Simulation summary

At the DFT-r2SCAN level, orthorhombic lanthanum aluminum germanide La₂Al₃Ge (Pmm2) shows a shortest Al–Ge distance of 2.50 angstrom, a first-neighbor distance r(Al–Al) of 2.52 angstrom, a shortest La–Al distance of 3.34 angstrom and a shortest La–Ge distance of 3.35 angstrom. According to DFT-r2SCAN, Sc5PdIn4 (P4/mmm) has a formation energy from the elements of -0.62 eV/atom. At the DFT-r2SCAN level, orthorhombic CuCNH₂S₂ (P2₁2₁2₁) shows a linear pressure coefficient of E_g of -27.7 meV/GPa, a calculated dE_g/d ln V of 0.81 eV, a calculated logarithmic volume derivative of the minimum direct bandgap of 0.72 eV and a B of 29.1 GPa. At the DFT-r2SCAN level, ZnCr5S8 (I-4m2) shows an elastic stiffness constant C11 of 156 GPa, an elastic stiffness constant C12 of 70.2 GPa, an elastic stiffness constant C13 of 71.4 GPa, an elastic stiffness constant C33 of 109 GPa, an elastic stiffness constant C44 of 44.7 GPa and an elastic stiffness constant C66 of 42.3 GPa. According to DFT-r2SCAN, tetragonal intermetallic Pt₄AgAu₄ (I4/mmm) has an absorptive part ε_2 of the interband dielectric function averaged from 800 to 2500 nm of 37. According to DFT-r2SCAN, rhombohedral intermetallic Ti₄Pd₂Zn (R-3m) has a Drude plasma energy ħΩ_p of 2.36 eV, a r.m.s. Fermi speed of 2.50 ×10⁵ m/s, a resistivity–mean free path product (ρλ) of 24.3 ×10⁻¹⁶ Ω m², a min. plasma freq. of 2.29 eV, a largest principal plasma frequency of 2.50 eV and a product of resistivity and electron mean free path along the most favourable axis of 23.5 ×10⁻¹⁶ Ω m². At the DFT-r2SCAN level, tetragonal MgTi₂CrIr₂Al₂ (P-4m2) shows a shortest Ti–Cr distance of 2.63 angstrom, a shortest Ti–Ir distance of 2.63 angstrom, a shortest Cr–Al distance of 2.64 angstrom, a shortest Ir–Al distance of 2.64 angstrom and a shortest Mg–Al distance of 2.68 angstrom. At the r2SCAN shifted to the HSE06 gap level, monoclinic barium lanthanum indium oxide BaLaInO₄ (P2₁/c) shows a direct absorption edge (α = 1 μm⁻¹) of 4.66 eV, a calculated blueshift of the absorption onset from the bandgap of 0.43 eV, a direct absorption edge (α = 10 μm⁻¹) of 5.27 eV, an α at 589 nm (direct transitions only) of 0.00 per μm and a theoretical maximum power conversion efficiency of a 0.5 μm thick solar cell from direct absorption of 0.0 %. At the DFT-r2SCAN level, tetragonal intermetallic BaAgSn₃ (I4mm) shows a G of 19.5 GPa, a modulus of elasticity of 51.6 GPa, a Poisson coefficient of 0.33, a crystallographic density D_x of 6.88 g/cm3, a B of 49.2 GPa and an elastic anisotropy index Aᵁ of 0.62. At the DFT-r2SCAN level, rhombohedral cadmium plutonium oxide Cd₃PuO₆ (R-3) shows a m_e* (DOS) of 9.8 m_e, an electron effective density of states (Nc) at room temperature of 7.7e+20 cm⁻³, a splitting between the lowest CB and the next like-spin CB of 0.00 eV, an absolute energy difference between the majority- and minority-spin conduction band edges of 0.21 eV, a m_h of 9.6 m_e and a valence band DOS mass of 12 m_e. According to r2SCAN+rVV10, triclinic C₂₆H₂₉NO₆ (P1) has a volume per atom of 8.4 A^3/atom. According to r2SCAN+rVV10 shifted to the HSE06 gap, monoclinic rubidium lithium dysprosium chloride Rb₂LiDyCl₆ (P2₁/c) has a long-wavelength limit of the optical refractive index n_∞ of 1.69, an optical permittivity ε_opt of 2.86, a real part of the complex refractive index at 589 nm of 1.71, a long-wavelength birefringence of 0.002, a Δn at 589 nm of 0.002 and an Abbe number (ν_d) of 45. According to r2SCAN+rVV10, LaAgTe2 (P-421m) has a volume per atom of 33.0 A^3/atom. At the DFT-r2SCAN level, tetragonal barium cobalt nickel phosphide BaCoNiP₂ (I-4m2) shows a magnetic moment per atom of 0.00 Bohr magnetons per atom. At the r2SCAN+U+rVV10 level, monoclinic chromium iridium iodide CrIrI₆ (C2) shows a calculated minimum direct band gap of 1.06 eV and a calculated E_g^SOC of 0.87 eV. According to r2SCAN+rVV10, orthorhombic Au(O₂)F (C222₁) has a m_e* along a of 0.93 m_e, an electron effective mass along c of 0.99 m_e and an effective electron mass in the b direction of 1.6 m_e. According to DFT-r2SCAN, KSrBiHfO6 (F-43m) has a volume per atom of 14.1 A^3/atom. According to r2SCAN+rVV10, tetragonal TeSe (I4/mmm) has a bulk modulus K of 63 GPa. According to DFT-r2SCAN, rhombohedral intermetallic MgAg₃Ga₃ (R-3) has an average Bader volume of Mg of 6.6 Å^3, an average Bader volume of Ag of 22.7 Å^3 and an average Bader volume of Ga of 19.6 Å^3. At the DFT-r2SCAN level, monoclinic intermetallic Co₅Pt (Cm) shows a PDOS(E_F) of cobalt 3d orbitals per eV per atom of Co of 0.74 and a PDOS(E_F) of platinum 5d orbitals per eV per atom of Pt of 0.29. According to DFT-r2SCAN, tetragonal intermetallic HfTiAuIn (P4mm) has a bare conduction-electron plasma energy E_p of 4.34 eV, a minimum unscreened ħω_p over polarizations of 3.28 eV, a lowest plasmon frequency of 13.17 eV, a −Re(ε)/Im(ε) at a wavelength of 633 nm of 0.02, a solar absorptance α_s (opaque) of 44 % and a T_vis of a 10 nm film of 29 %. At the DFT-r2SCAN level, cubic LiRhO₂ shows a formation energy relative to the convex hull of 8 meV atom⁻¹, a cohesive energy of the solid of 4.59 eV/atom and a crystallographic density D_x of 6.18 g/cm3. According to DFT-r2SCAN, orthorhombic Li₄Si₂H (Cmmm) has a principal EFG component V_zz at the Si site of -1.46 ×10²¹ V/m², an EFG asymmetry (Si) of 0.50, a principal EFG component V_zz at the H site of 0.15 ×10²¹ V/m², an EFG asymmetry (H) of 0.43, a magnitude of C_Q(H) of 0.010 MHz and a highest-frequency H NQR line of 0.009 MHz. According to r2SCAN+rVV10, monoclinic potassium barium iodide K₂Ba₃I₈ (C2/m) has a mean Bader effective charge Q_B of K of 0.86 e, a mean Bader effective charge Q_B of Ba of 1.50 e and a mean Bader effective charge Q_B of I of -0.78 e.